Crystal; Space group; Case; Method; Remark; Result
monoclinic SnGeSSe3; #11; -; MACE-MPA-0+D3(BJ) (machine-learned potential); -; wavenumber of the lowest-lying optical phonon at the Brillouin zone centre (negative if imaginary) 40.47 cm^-1
monoclinic Mo2V2S3Se5; #6; niobium-for-molybdenum substitution (Nb_Mo) (next to 4 S and 2 Se), 1 in 4; r2SCAN meta-GGA; doubtful: the cells may be in different spin or electronic states, so their differences needn't come from the stated change; "density of states N(E) averaged over approximately E_F ± 0.4 eV 0.394 states/eV per atom; total spin magnetic moment of the cell 3.985 Bohr magnetons"
Ta3AlC2 MAX phase; -; scandium-for-tantalum substitution (ScTa) (3-fold site), 1 in 24; r2SCAN meta-GGA; doubtful; substitution energy -0.24 eV
LuCu2O4; I41/a; -; AM05; -; "density of states N(E) averaged over approximately E_F ± 0.4 eV 0.452 states/eV per atom; DOS spin polarization near E_F 13.23 %; largest on-site spin moment 0.155 Bohr magnetons"